First-principles data

formula, space group, system, theory, result
ordered AgAlTe0.5Se1.5, C2, "(20-1) face, Se-terminated, with Al beneath and, on the other side, Ag-terminated, with Se beneath", r2SCAN+rVV10, mean surface energy 0.49 J/m²; mean tensile surface stress averaged over directions 0.0 N/m
Ge3Te2Se, P3m1, "(10-10) face, GeSe-terminated, with GeTe beneath and, on the other side, GeTe-terminated, with GeTe beneath", r2SCAN+rVV10, mean surface energy 0.52 J/m²; mean tensile surface stress averaged over directions 0.8 N/m
Ca4Al2Si2O11, C2, "(20-1) face, terminated by a half-occupied layer of Ca, with O beneath", r2SCAN meta-GGA, mean surface energy 0.95 J/m²; filled surface states above valence top 0.16 eV; empty surface states below conduction bottom 1.23 eV; mean tensile surface stress averaged over directions 0.9 N/m
pyrochlore Tb2Sn2O7, -, "(110) face, TbSnO3-terminated, with 2 O beneath and, on the other side, terminated by 2 O, with TbSn beneath", r2SCAN meta-GGA, mean surface energy 1.68 J/m²; mean tensile surface stress averaged over directions 1.5 N/m
Mg2Ir5GeB2, P4/mbm, "(100) face, B-terminated, with Ir beneath and, on the other side, Mg-terminated, with Ir beneath", r2SCAN meta-GGA, mean surface energy 2.17 J/m²; mean tensile surface stress averaged over directions 1.9 N/m
Pt3CuAg2, P-3m1, "(0001) face, Pt-terminated, with Ag, Pt and Cu beneath and, on the other side, Ag-terminated, with Pt and Cu beneath", r2SCAN meta-GGA, mean surface energy 1.26 J/m²; mean tensile surface stress averaged over directions 3.1 N/m
Fe3Al9Si, P63/mmc, "(0001) face, Si-terminated, with 3 Al beneath and, on the other side, terminated by 3 Al, with Fe3Al3 beneath", r2SCAN meta-GGA, mean surface energy 1.46 J/m²; mean tensile surface stress averaged over directions 1.9 N/m
CaPdAgGe2, I-4m2, "(001) face, Ca-terminated, with Ge beneath and, on the other side, Ge-terminated, with PdAg beneath", r2SCAN meta-GGA, mean surface energy 1.04 J/m²; mean tensile surface stress averaged over directions -1.2 N/m
LaMgGa, P-62m, "(11-21) face, MgGa-terminated, with La beneath and, on the other side, terminated by 2 Ga, with 2 La beneath", r2SCAN meta-GGA, mean surface energy 0.98 J/m²; mean tensile surface stress averaged over directions 0.8 N/m
Zr6CuTe2, P-62m, "(0001) surface, ending in Zr3Cu over Zr3Te2 and, on the other side, ending in Zr3Te2 over Zr3Cu", r2SCAN meta-GGA, mean surface energy 1.65 J/m²; mean tensile surface stress averaged over directions 1.0 N/m
CoPt4, I4/mmm, "(101) surface, ending in Co over Pt and, on the other side, ending in Pt over Pt and Pt", r2SCAN meta-GGA, mean surface energy 2.00 J/m²; mean tensile surface stress averaged over directions 2.1 N/m
Ba4AgZn3, Pmm2, "(100) face, Ba2Zn2-terminated, with Ba2AgZn beneath and, on the other side, Ba2AgZn-terminated, with Ba2Zn2 beneath", r2SCAN meta-GGA, mean surface energy 0.53 J/m²; mean tensile surface stress averaged over directions 0.1 N/m
WAl5, P6322, "(10-10) surface, ending in 4 Al over WAl3 and, on the other side, ending in WAl3 over WAl3", r2SCAN meta-GGA, mean surface energy 1.82 J/m²; mean tensile surface stress averaged over directions 1.0 N/m
NdCr4Al8, I4/mmm, "(110) surface, ending in 2 Cr over 2 Al and, on the other side, ending in 2 Al over 2 Al and NdCr2", r2SCAN meta-GGA, mean surface energy 1.74 J/m²; mean tensile surface stress averaged over directions 1.1 N/m
Ni3Sn(PO4)4, Pm, "(10-1) face, terminated by a half-occupied layer of O, with 2 O and O beneath and, on the other side, terminated by a half-occupied layer of O, with NiO beneath", r2SCAN meta-GGA, mean surface energy 0.85 J/m²; filled surface states above valence top 0.22 eV; mean tensile surface stress averaged over directions -1.5 N/m
C15 HfW2, Fd-3m, "(100) surface, ending in Hf over 2 W and, on the other side, ending in 2 W over Hf", r2SCAN meta-GGA, mean surface energy 3.48 J/m²; mean tensile surface stress averaged over directions 3.0 N/m
Ca2Pt2ZnAl, Ibam, "(110) face, terminated by a half-occupied layer of Pt, with Ca beneath and, on the other side, terminated by a half-occupied layer of Pt, with Pt and Ca beneath", r2SCAN meta-GGA, mean surface energy 1.08 J/m²; mean tensile surface stress averaged over directions 0.7 N/m
Sr2IrPd3Sn4, P-4m2, "(101) face, PdSn-terminated, with PdSn and PdSn beneath and, on the other side, terminated by 2 Sr, with IrSn beneath", r2SCAN meta-GGA, mean surface energy 0.96 J/m²; mean tensile surface stress averaged over directions 0.7 N/m
InN, F-43m, "(111) surface, ending in N over In and, on the other side, ending in In over N", r2SCAN meta-GGA, mean surface energy 2.17 J/m²; mean tensile surface stress averaged over directions -1.1 N/m
Zr5Si4, P41212, "(001) face, Zr-terminated, with Zr and Si beneath and, on the other side, Zr-terminated, with Si beneath", r2SCAN meta-GGA, mean surface energy 2.03 J/m²; mean tensile surface stress averaged over directions 1.6 N/m
PbBi4Te7, P-3m1, "(0001) surface, ending in Te over Bi, Te and Bi and, on the other side, ending in Te over Bi, Te and Pb", r2SCAN+rVV10, mean surface energy 0.16 J/m²; cleavage energy 19.5 meV/Å²; mean tensile surface stress averaged over directions 0.2 N/m
SrPd5, P6/mmm, "(0001) face, SrPd2-terminated, with 3 Pd beneath and, on the other side, terminated by 3 Pd, with SrPd2 beneath", r2SCAN meta-GGA, mean surface energy 1.46 J/m²; mean tensile surface stress averaged over directions 1.1 N/m
SrAlNbO5, C2/c, "(110) face, Al-terminated, with O beneath and, on the other side, Sr-terminated, with O beneath", r2SCAN meta-GGA, mean surface energy 1.11 J/m²; filled surface states above valence top 0.41 eV; mean tensile surface stress averaged over directions -0.2 N/m
ordered CaAuIn0.5Al1.5, Cm, "(001) face, In-terminated, with Al beneath and, on the other side, Ca-terminated, with Au beneath", r2SCAN meta-GGA, mean surface energy 1.09 J/m²; mean tensile surface stress averaged over directions 0.6 N/m
Mn2Ge, P63/mmc, "(10-10) face, MnGe-terminated, with 2 Mn beneath", r2SCAN meta-GGA, mean surface energy 1.26 J/m²; mean tensile surface stress averaged over directions 2.4 N/m
Mn4Co5Ga, P4/mmm, "(001) surface, ending in Ga over Co and, on the other side, ending in Co over Mn, Co, Mn, Co, Mn, Co and Mn", r2SCAN meta-GGA, mean surface energy 2.19 J/m²; mean tensile surface stress averaged over directions 1.5 N/m
Fe6Ga2B, P-62m, "(0001) face, Fe3Ga2-terminated, with Fe3B beneath and, on the other side, Fe3B-terminated, with Fe3Ga2 beneath", r2SCAN meta-GGA, mean surface energy 2.22 J/m²; mean tensile surface stress averaged over directions 0.9 N/m
cubic perovskite CsCdF3, -, "(100) face, CsF-terminated, with CdF2 beneath and, on the other side, CdF2-terminated, with CsF beneath", r2SCAN meta-GGA, mean surface energy 0.43 J/m²; empty surface states below conduction bottom 0.37 eV; mean tensile surface stress averaged over directions 1.0 N/m
Nb3Te4, P63/m, "(21-30) face, terminated by a half-occupied layer of Te, with Nb, Te, Nb, Nb, Te, a half-occupied layer of Te, a half-occupied layer of Te, Te, Nb and Nb beneath and, on the other side, Nb-terminated, with a half-occupied layer of Te, a half-occupied layer of Te, Nb, Te, Nb, Nb, Te, 2 Te, a half-occupied layer of Te and Te beneath", r2SCAN+rVV10, mean surface energy 0.80 J/m²; mean tensile surface stress averaged over directions 0.5 N/m
GaMo4Se8, F-43m, "(311) surface, ending in Mo (out of GaMo) over 2 Se and Mo and, on the other side, ending in Se over Se, Ga (out of GaMo) and 2 Mo", r2SCAN meta-GGA, mean surface energy 0.57 J/m²; mean tensile surface stress averaged over directions 0.6 N/m
Zr6Ru7Al16, Fm-3m, "(111) surface, ending in 3 Zr over 3 Al and, on the other side, ending in 3 Al over Ru4Al2", r2SCAN meta-GGA, mean surface energy 1.95 J/m²; mean tensile surface stress averaged over directions 1.7 N/m
Ba2Lu2O5, Ima2, "(110) face, terminated by a half-occupied layer of Lu, with BaO beneath", r2SCAN meta-GGA, mean surface energy 1.06 J/m²; empty surface states below conduction bottom 1.01 eV; mean tensile surface stress averaged over directions 0.3 N/m